Calculated properties

Compound  Space group  Case  Functional  Remark  Result
gaseous PF2Cl  -  name: chlorodifluorophosphine  ωB97M-V//ωB97X-D3(BJ)  -  cation energy change on optimisation from the neutral molecule's geometry -0.69 eV
gas-phase reaction AlH3 + H2O → AlH2(OH) + H2  -  -  PBE0-D3(BJ)  not checked against measurements  ΔH_298K for the reaction -121.1 kJ/mol; reaction entropy at a temperature of 298 K and a pressure of 1 bar -13 J/(mol K)
reactant complex of the gas-phase abstraction Ir(EtCp)(chd) + H → Ir(cyclo[C(CH2CH2)CHCHCHCH])(chd) + H2  -  doublet; chd: 1,3-cyclohexadiene  ωB97X-D3(BJ)  -  ΔS with respect to the free reactants at 298 K and 1 bar -68.7 J/(mol K); total Hirshfeld charge of the reactant 1 fragment -0.02 e; α minus β electron population on the first reactant's atoms 0.05
an O vacancy holding one H in amorphous In-Ga-Zn oxide (In:Ga:Zn = 4:2:3)  -  charge -1, with H bonded to Ga at 1.73 Å, Zn at 1.75 Å, and 2.50 Å from the nearest O  r²SCAN  a learned potential made the glass; this method's wavenumbers just missed their lab check  top harmonic frequency among the H vibrations 1383 cm⁻¹; Bader net charge on hydrogen -0.50 e
hydrogen-terminated Ge(110) surface  -  reaction H* + H* → H2(g) (recombinative desorption) at two top atoms that surface each other across a trough (Ge-H and Ge-H), slab model with a 1.36 nm² lateral cell  transition-state theory on rev-vdW-DF2//r2SCAN+rVV10  r2SCAN+rVV10 missed its lab check on barriers  common logarithm of the reaction rate constant over the barrier (s⁻¹) at T = 300 °C 1.7; common logarithm of the reaction rate constant over the barrier (s⁻¹) at T = 400 °C 3.7; common logarithm of the reaction rate constant over the barrier (s⁻¹) at T = 500 °C 5.1
a-GaZnO (Ga:Zn = 5:1)  -  Ga atom (neighbours O at 1.85, 1.86 and 1.88 Å; H at 1.69 and 1.76 Å; nearest metal Ga at 2.86 Å; 1.64 Å from the defect) at an O vacancy holding two H (charge 0; as two H on metals; the missing O was bonded to 3 Ga; nearest metals Ga at 1.6 Å, Ga at 2.0 Å, Ga at 2.1 Å, Ga at 3.5 Å and Ga at 3.5 Å)  LAK on r2SCAN geometries  such values missed their lab check; a learned potential made the glass  nuclear quadrupole coupling constant C_Q of ⁷¹Ga -11.2 MHz; quadrupolar asymmetry 0.54
4H-silicon carbide  -  substitutional nitrogen on the carbon site paired with substitutional fluorine on the carbon site, 4H polytype, charge -1, spin 1/2, on the hexagonal site of C and the quasi-cubic site of C, about C1 symmetry, nucleus: F with 2 Si at 1.63 to 2.01 Å, part of the defect, 2.01 Å from the atom with the most spin  PBEsol on HSE06 geometries  -  net spin within the atom's Voronoi cell 0.030 electrons
low-density amorphous structure of InGaZnO4 at 4.75 grams per cubic centimetre  -  O atom (bonded to 1 Ga and 2 Zn; 2.66 Å from the defect) at an O vacancy holding two H (charge 0; as two H on metals; the missing O was bonded to 1 In and 3 Zn; nearest metals Zn at 1.9 Å, In at 2.0 Å, Zn at 2.1 Å, Zn at 2.9 Å and Zn at 3.1 Å)  r²SCAN  not checked against measurements; a learned potential made the glass; with the core hole its sign may differ  O 1s binding energy shift without final-state effects, relative to the O average in the defect-free film -0.10 eV; initial-state chemical shift of the O 1s XPS binding energy from the same atom's defect-free value 0.12 eV
wurtzite beryllium oxide  P6_3mc  substitutional germanium on the beryllium site, net charge +2 e  HSE06 (partly with r2SCAN force constants) + T-matrix  not checked against measurements; the defect's scattering is probably a little low; a weak resonance can come from the cell's size  resonance frequency for phonon scattering 5.3 THz
the gas-phase dissociative ionization e⁻ + MnH(CO)3 → MnH(CO)2 + CO⁺ + 2 e⁻  -  -  B2GP-PLYP-D3(BJ)//ωB97X-D3(BJ)  not checked against measurements; a ground state's spin is unsure; spin-contaminated  reaction threshold energy from thermochemistry at 0 K 15.37 eV
zinc oxide (ZnO)  -  substitutional vanadium on the zinc site, charge +2, spin 1/2, about Cs symmetry, nucleus: Zn with 4 O at 1.93 to 2.11 Å, 3.27 Å from the atom with the most spin, mean of 2 alike  HSE  the isotropic part lacks core polarization  ⁶⁷Zn Fermi contact parameter a 3.83 MHz; ⁶⁷Zn dipolar hyperfine coupling T (A∥ = a_iso + 2T) 0.33 MHz
near-interface C dangling bond (top-layer C_Si, three C–C back bonds) in model 4 of polar-face 4H-SiC/SiO2  -  0.9 Å into the 4H-SiC from interface 1, the Si face, (0001), of 4H-SiC against SiO2, total charge 0, reaction: C-H → bare C + H on a nearby anion  r2SCAN + transition-state theory with a kT/h prefactor  one path at one site in one model; the same calculation in HSE06 missed its lab check  base-10 logarithm of the zero-point-corrected forward rate in s⁻¹ at 125 °C -37.3; base-10 logarithm of the zero-point-corrected forward rate in s⁻¹ at 400 °C -16.5
ordinary In-O bond in the near-interface region of a-SiO2 on a-InGaZnO4, model 2  -  0.4 Å into the amorphous SiO2 from interface 1, total charge 0, reaction: In-O + H2O → In-OH + H-O  r²SCAN  one path at one site in one model; the bonds that change differ from those named; an end point may not be fully relaxed; the path dips below its end; not checked against measurements  back-reaction barrier, Eb,rev 0.12 eV
amorphous phase of In-Ga-Zn-O with 10:1:1 cation stoichiometry  -  O atom (bonded to 2 In and 1 Ga; 2.82 Å from the defect) at an O vacancy holding two H (charge +2; as one H on metal and a hydroxyl; the missing O was bonded to 3 In; nearest metals In at 1.8 Å, In at 2.3 Å, In at 2.3 Å, In at 3.2 Å and In at 3.6 Å)  LAK on r2SCAN geometries  such values missed their lab check; a learned potential made the glass  oxygen-17 quadrupolar coupling C_Q 2.99 MHz
gaseous AlFBr2  -  name: dibromofluoroaluminium  r2SCAN-D4//ωB97X-D3(BJ)  -  adiabatic IE 10.56 eV
polar orthorhombic (Pca21) Hf0.5Zr0.5O2 with Ce on 6.25% of the cation sites  -  film orientation (001), biaxial strain +2%, one Hf15Zr15Ce2O64 SQS, switching path: uniform, via Pbcm, oxygen through the cation planes  HSE06 on r2SCAN+rVV10 geometries  not checked against measurements  ferroelectric switching barrier 192.8 meV per formula unit
zinc-blende ZnSe  F-43m  B on Zn's site, charge +1, no free-carrier scattering  PBEsol (partly with r2SCAN force constants) + T-matrix and Boltzmann transport  the same calculation in r2SCAN missed its lab check on dopants that give free carriers; the defect's scattering is probably a little low  phonon thermal conductivity at 300 K and a defect density of 1 × 10¹⁷ cm⁻³ 18.1 W/m-K; lattice thermal conductivity at 300 K for a defect concentration of 1 × 10¹⁸ cm⁻³ 18.1 W/m-K; lattice thermal conductivity (LTC) with 1 × 10^19 defects/cm^3 at T = 300 K 17.6 W/m-K; lattice contribution to the thermal conductivity at 300 K with 1 × 10²⁰ defects per cm³ 14.7 W/m-K; lattice part of the thermal conductivity at 300 K with 1 × 10²¹ defects per cm³ 8.16 W/m-K
LiTaO3  R3c  LiNbO3-type structure, in hydrostatic tension  r²SCAN  -  hydrostatic stress σh (tension positive) at 6% average linear strain 10.5 GPa; hydrostatic stress σh (tension positive) at 8% average linear strain 10.2 GPa
Co(CO)4 adsorbate on Co(0001)  -  -  rev-vdW-DF2  a ligand is bound by another atom than usual  change in zero-point vibrational energy (ZPVE) upon adsorption -0.09 eV; net Bader charge of the adsorbate -1.70 e; ΔΦ (after minus before adsorption) at one adsorbate per 0.85 nm² 0.52 eV; upper end of the adsorbate's harmonic vibrational spectrum 1547 cm⁻¹
monoclinic ZrO2  P21/c  N on O's site next to a vacancy of O, charge 0, spin 1/2, on the O site with 4 Zr at a mean 2.21 Å and the O site with 3 Zr at a mean 2.09 Å, about C1 symmetry, nucleus: Zr with 7 O at 2.06 to 2.28 Å, 3.39 Å from the atom with the most spin  HSE  hardly checked against measurements for such a metal; much of the isotropic part may be the PAW potential's error; the isotropic part is numerically unsure by about 3 MHz; the orbital term is left out, and may be large; the isotropic part lacks core polarization  A(⁹¹Zr) principal value (smallest in magnitude) -8.04 MHz; A(⁹¹Zr) principal value (middle in magnitude) -8.76 MHz; ⁹¹Zr principal hyperfine coupling constant of largest magnitude -9.70 MHz
clean (110) surface of molybdenum  -  reaction MoCl5 → MoCl4* + Cl* at a full inhibitor layer of butylamine (bound by BuNH2 → C4H10N* + ½ H2; 5.9 per nm²), less one molecule per cell,, 1.54 nm² of surface per supercell  rev-vdW-DF2//r2SCAN+rVV10  not checked against measurements; the top may be a constrained point on the way into the layer  energy of the transition state with respect to the separated reactants -0.81 eV
oxygen vacancy in TaN(001)/a-SiO2/TaN(001) stack (+4.0 O/nm²)  -  8.0 angstrom from the electrode's outer atomic plane at interface no. 2, inside non-crystalline SiO2, bonding partners 2 Si, 8.0×10¹³ per square centimetre  r²SCAN  one site in one model  charge state at the electrode Fermi level 0.00 e; closest Si-Si approach across the vacancy 2.31 Å
mono-H-terminated Si(100)-(2×1) (one H bonded to each dimer atom)  -  etch step (*Si)2SiF2 + F2(g) → (*Si)SiF3 + *SiF (F2 breaking the Si-Si back bond; once the site has reacted with 1 HF), periodic surface cell, 1.18 nm² in area  r2SCAN+rVV10  -  zero-point contribution to the reaction energy, referenced to the separated reactants and taken to the product 0.08 eV
bare TiN(100)  -  reaction MoF6 → MoF5* + F*, 1.16 nm² cell, gas at 10 Pa  transition-state theory on rev-vdW-DF2//r2SCAN+rVV10  this method missed its lab check on sticking probabilities; a structure isn't fully relaxed; the path was followed in a higher electronic state  Arrhenius activation energy referenced to the adsorbed state at 250 °C 0.42 eV; lg(k/s⁻¹) for the reaction starting from the adsorbed state, 250 °C 9.2; log10(k_−1/s⁻¹) for the reverse step at 250 °C -8.3; log10 of the reaction probability per impingement at T = 250 °C 0.0
α-cristobalite SiO2(101) with 4.9 single silanols per nm²  -  reaction O-SiMe2(NMe2)* + iPrOH → O-SiMe2(OiPr)* + HNMe2 (co-reactant's ligand exchange; following O-H* + SiMe2(NMe2)2 → O-SiMe2(NMe2)* + HNMe2; the grafted Si is bonded to one O of the surface), 1.63 nm² cell  HSE06-D3(BJ)//r2SCAN+rVV10  not checked against measurements  reactant adsorption energy (negative if bound) -0.95 eV; energy of reaction between isolated reactants and isolated products -0.41 eV; energy of the separated products relative to the separated reactants, at the best site found -0.45 eV; energy of reaction from isolated reactants to adsorbed products, before any product desorbs -0.79 eV; product desorption energy 0.38 eV
cobalt disilicide (CoSi2)  Fm-3m  free-standing (111) slab, 1.23 nm thick,, 12 atomic layers thick, Si surface and Co subsurface layers on each side, 0.77 Å apart before relaxation  PBEsol on rescaled r2SCAN geometries  not checked against measurements  excess energy with respect to bulk at 0 K 0.220 eV/atom; excess energy per unit nominal surface area at 0 K 1.73 J/m²
monoclinic hafnia  P2_1/c  interstitial cobalt atom, spin magnetic moments of 2 and 1 μB in charge states +1 and 0, respectively, metastable in charge state 0  HISS  such values missed their lab check  vertical optical transition energy for electron ionization at q = 0 2.07 eV
hydroxylated α-Al2O3(0001), with 15.3 bridging OH per nm²  -  C atom (in C3H8AlO2; bonded to H, O and 2 C) of the adsorbed product of the step O-AlMe(OiPr)* + H2O → O-Al(OH)(OiPr)* + CH4 (earlier: AlMe2(OiPr) monomer binds at O-H and loses Me as CH4), coverage 0.73 per nm²  PBEsol ΔSCF on r2SCAN+rVV10 geometries  not checked against measurements; the product may have lower forms  C 1s core-level shift with respect to C bound to H, O and 2 C in gas-phase dimethylaluminum isopropoxide -1.39 eV
wurtzite GaN  P63mc  Os on Ga's site, net spin 2 μB at charge +3 and 1 μB at charge +2  DD-r2SCAN  such barriers missed their lab check, and real ones can be far lower  classical hole capture barrier at charge +2 from the configuration coordinate diagram 0.00 eV; Marcus barrier height for hole trapping at the defect with charge +2 0.00 eV
gas-phase reaction Se(iPr)2 → SeH(iPr) + propene  -  -  PBE0-D3(BJ)  not checked against measurements  enthalpy of activation at 298 K (one step) 232.4 kJ/mol; ΔS‡ (298 K, 1 bar), one step 23 J/(mol K)
two-atom system of uncharged Sc and Bi in free space  -  lowest state found, referenced to the free atoms  scalar-relativistic PBE0  not checked against measurements; lacks spin-orbit coupling, which matters here  E_int at R = 1.1 Å 135.8 eV; E_int at R = 1.2 Å 92.76 eV; E_int at R = 1.3 Å 63.69 eV; E_int at R = 1.4 Å 43.21 eV; E_int at R = 1.5 Å 29.34 eV; E_int at R = 1.6 Å 19.87 eV
amorphous In-Zn oxide (In:Zn = 1:2)  -  O atom (bonded to 1 In and 3 Zn; 2.93 Å from the defect) at an O vacancy holding two H (charge +2; as one H on metal and a hydroxyl; the missing O was bonded to 2 In and 2 Zn; nearest metals Zn at 1.9 Å, In at 2.0 Å, In at 2.3 Å, Zn at 3.0 Å and Zn at 3.5 Å)  r²SCAN  such values missed their lab check; a learned potential made the glass  oxygen-17 quadrupolar coupling C_Q 2.50 MHz; quadrupolar asymmetry 0.13